SrBi$_2$O$_6$ (space group P-31m), nitrogen dopant on an oxygen site | r²SCAN with HSE06 band edges (remark: further charges may be stable) | unpaired electrons (charge +3): 2 | unpaired electrons (charge 0): 1
scheelite-type potassium pertechnetate, vanadium dopant on a technetium site | r²SCAN with HSE06 band edges | unpaired electrons (charge +1): 1 | unpaired electrons (charge 0): 0.00 | unpaired electrons (charge -1): 1 | unpaired electrons (charge -2): 0.00
Ag2VO2(AsO4) (space group P-1), Mo on As's site | r²SCAN with HSE06 band edges | unpaired electrons (charge +1): 0.00 | unpaired electrons (charge 0): 1 | unpaired electrons (charge -1): 0.00
Ag1 As1 O5 Sn1 (space group C2/c, #15), Sn_As | r²SCAN with HSE06 band edges (remark: further charges may be stable) | unpaired electrons (charge 0): 1 | unpaired electrons (charge -1): 0.00